PBE predicts that BeCd₂Mg₃S₈Zn₂ (Cmm2) (remark: doubtful: it includes the strain energy of another functional's geometry) has a mixing enthalpy with respect to Cmm2 Mg₃Cd₂Zn₃S₈ and Cmm2 Mg₃Cd₂Be₃S₈ of -5.319 meV per atom.